DFT results

Within r2SCAN meta-GGA, Co3NiSi4 (R3) (on the lattice of Co3PtSi4) is found to have a density of electronic states g(E) within roughly 0.2 eV on either side of the Fermi level of 0.405 states/eV per atom.
Within PET-OMat-S (machine-learned potential), MoPb2 (P6222) is found to have a bulk modulus B_0 of 92 GPa.
Within MACE-MPA-0 (machine-learned potential), RuCo3PtSi10 (Imm2, no. 44) is found to have a bulk modulus B_0 of 165 GPa.
Within MACE-MPA-0 (machine-learned potential), Li2Hf2O5 (P4/mmm, no. 123) (remark: without LO-TO splitting) is found to have a highest phonon wavenumber at q = 0 (without LO–TO splitting) of 782 cm⁻¹.